First-principles data

Compound; Symmetry; Case; Theory; Formation energy [eV/atom]
Mn3Pt; P6_3/mmc; -; r²SCAN; -0.46
Zr5N4; I4/m; -; r²SCAN; -1.76
MgSn7(SCN)8F8; Cm; -; HSE06+D3; -0.64
LaHf3N4; P6_3/mmc; -; r²SCAN; -1.85
Ba3O2Br; P21/m; -; r²SCAN; -2.49
SrTi2O5; Cmcm; -; r²SCAN; -3.34
Li4TiS4; I-42m; -; r²SCAN; -1.51
Zr5Sn2C3; R-3m; -; r²SCAN; -0.92
La2Ni4CuGe3; P4mm; -; r²SCAN; -0.54
La6Ir3Pt; R3; -; r²SCAN; -0.82
Ga8Zr32BN24; P-6m2; without spin polarization; r²SCAN; -1.58
Ta2NbAlB8; P6/mmm; -; r²SCAN; -0.54
Hg7Cd24MoTe32; P-42m; -; r2SCAN+rVV10; -0.39
MnCo3Ge2; Pmma; -; r²SCAN; -0.03
Ca4Ta6O19; I23; -; r²SCAN; -3.19
MnPd2; I4/mmm; -; r²SCAN; -0.43
Ti3Cu4Ga4; Immm; -; r²SCAN; -0.29
Ge4SiSe6; Cc; -; r2SCAN+rVV10; -0.18
K2SrCdSb2; Pmc2_1; -; r2SCAN+rVV10; -0.79
SiTeS; P2_1/c; -; r2SCAN+rVV10; -0.40
Ba3Ta2O8; R-3m; -; r²SCAN; -3.23
ZnS2O6F2; P-3; -; r2SCAN+rVV10; -1.69
V3Si2O8; P2_1/c; -; HSE; -2.77
MoNi8; I4/mmm; -; r²SCAN; 0.00